r2SCAN+rVV10 predicts that C17H12BrN3O6 (space group No. 2) has an enthalpy of formation of -0.06 eV atom⁻¹.
r2SCAN+rVV10 predicts that Li2HgBr4 (lithium mercury bromide) (space group No. 82) has an enthalpy of formation of -1.19 eV atom⁻¹.
r2SCAN predicts that Sr3MnN3 (strontium manganese nitride) (space group No. 63) has an enthalpy of formation of -0.87 eV atom⁻¹.
r2SCAN+U predicts that wakefieldite (cerium vanadate) has an enthalpy of formation of -3.19 eV atom⁻¹.
r2SCAN+rVV10 gives BaIrAuSb2 (space group P4/nmm) an enthalpy of formation of -0.70 eV atom⁻¹.
r2SCAN+rVV10 predicts that C7H5Br2NO2 (space group P-1) has an enthalpy of formation of -0.13 eV atom⁻¹.
r2SCAN predicts that La6CoNiIn2 (space group P-1) has an enthalpy of formation of -0.32 eV atom⁻¹.
r2SCAN+rVV10 predicts that BaSr2Bi2 intermetallic (space group No. 164) has an enthalpy of formation of -1.13 eV atom⁻¹.
r2SCAN gives Gd3AgSnS7 (gadolinium silver tin sulfide) (space group No. 173) an enthalpy of formation of -1.60 eV atom⁻¹.
r2SCAN gives Zr3VRu4 intermetallic (space group No. 123) an enthalpy of formation of -0.56 eV atom⁻¹.
r2SCAN predicts that Sn4O(PO4)2 (space group P-1) has an enthalpy of formation of -1.87 eV atom⁻¹.
r2SCAN+rVV10 predicts that Li2Ba2ThS5 (space group C2/m) has an enthalpy of formation of -2.17 eV atom⁻¹.
r2SCAN predicts that Nd5Co21B4 (space group P6/mmm) has an enthalpy of formation of -0.10 eV atom⁻¹.
r2SCAN gives USeS (space group No. 62) an enthalpy of formation of -1.73 eV atom⁻¹.
r2SCAN predicts that UW4C4 (uranium tungsten carbide) (space group No. 83) has an enthalpy of formation of -0.17 eV atom⁻¹.
r2SCAN predicts that La3ZrP5 (lanthanum zirconium phosphide) (space group No. 193) has an enthalpy of formation of -1.46 eV atom⁻¹.
r2SCAN gives Ta2Cu intermetallic (space group No. 140) an enthalpy of formation of 0.03 eV atom⁻¹.
r2SCAN predicts that Ca2Mn2N3 (space group C2/m) has an enthalpy of formation of -0.90 eV atom⁻¹.
r2SCAN+rVV10 gives Ba3TbInS6 (barium terbium indium sulfide) (space group No. 167) an enthalpy of formation of -2.15 eV atom⁻¹.
r2SCAN predicts that TiCuIn intermetallic (space group No. 63) has an enthalpy of formation of -0.17 eV atom⁻¹.
r2SCAN predicts that TaMoPt2 intermetallic (space group No. 139) has an enthalpy of formation of -0.54 eV atom⁻¹.
r2SCAN predicts that Sc4GeSiC (space group No. 63) has an enthalpy of formation of -0.83 eV atom⁻¹.
r2SCAN gives Hf3Zr3ZnBi2 (space group P-62m) an enthalpy of formation of -0.37 eV atom⁻¹.
r2SCAN+rVV10 predicts that Ba2RhZnN (space group P21/m) has an enthalpy of formation of -0.47 eV atom⁻¹.
r2SCAN predicts that Ta3Zn3N (tantalum zinc nitride) (space group No. 227) has an enthalpy of formation of -0.55 eV atom⁻¹.
r2SCAN predicts that MgHf2O5 (magnesium hafnium oxide) (space group No. 63) has an enthalpy of formation of -3.55 eV atom⁻¹.
r2SCAN+rVV10 predicts that CsPbInCl6 (cesium lead indium chloride) (space group No. 149) has an enthalpy of formation of -1.64 eV atom⁻¹.
r2SCAN+rVV10 predicts that Ba3Sn2O7 (space group Cmmm) has an enthalpy of formation of -2.56 eV atom⁻¹.
r2SCAN predicts that Ba8Zr3Sb4O24 (space group I4/mmm) has an enthalpy of formation of -2.86 eV atom⁻¹.
r2SCAN gives WCoRh2 intermetallic (space group No. 38) an enthalpy of formation of -0.15 eV atom⁻¹.
r2SCAN+U predicts that Ca2CuO2F2 (space group No. 139) has an enthalpy of formation of -2.99 eV atom⁻¹.
r2SCAN+U gives Tl2CeNpO6 (thallium cerium neptunium oxide) (space group No. 225) an enthalpy of formation of -2.52 eV atom⁻¹.